First-principles data

| crystal | space group | case | method | volume per atom [Å³/atom] |
|---|---|---|---|---|
| In2GaSbAs2 | Imm2 | - | PET-OMAD-S (machine-learned potential) | 28.2 |
| TiCs2Br4Cl2 | I4/mmm | - | r2SCAN | 33.9 |
| In2Zn2Lu3Y | P-4m2 | - | PBEsol | 22.6 |
| NiAs-type MgSe | P63/mmc | - | LDA | 19.7 |
| Sc3LuS4F4 | I4mm | +2.25% biaxial strain parallel to (110) | r2SCAN+SOC | 14.5 |
| MgAs2 | I4_122 | - | revTPSS | 24.0 |
| Al4Ni3Pt | Im-3m | - | PBEsol | 12.5 |
| Hf3Bi2 | R-3m | - | PET-OMat-S (machine-learned potential) | 25.7 |